Calculated properties

## rhombohedral Na4ZnAs2 [#166]
GGA-PBEsol results
θD from the mean sound velocity: 220.9 K

## tetragonal Ga2AlP2As [#119]
WC results
θD from the mean sound velocity: 408.9 K

## monoclinic MgPbSSe [#12]
HISS results
θD from the mean sound velocity: 255.4 K

## rhombohedral SrAg2Au [#160]
GGA-PBEsol results
θD from the mean sound velocity: 181.4 K

## Ga4AlAs2Sb3 [Cm]
MACE-MPA-0+D3(BJ) (machine-learned potential) results
θD from the mean sound velocity: 257.6 K

## orthorhombic V5Ge [#65]
GGA-PBEsol results
θD from the mean sound velocity: 448.1 K

## orthorhombic Ga3BP3Sb [#38]
MACE-MPA-0 (machine-learned potential) results
θD from the mean sound velocity: 311.1 K

## tetragonal GaAl2PAs2 [#119]
DFT-LDA results
θD from the mean sound velocity: 400.4 K
hole effective mass mh* harmonically averaged over directions: 0.228 m0